Computed values

## TiNb₂WN₄ [P3m1, #156]
SCAN+rVV10 results
formation energy: -1.26 eV per atom